Calculated properties

- PtSnS2Se2, atomically thin sheet: PW91 conduction band minimum below the vacuum level 4.65 eV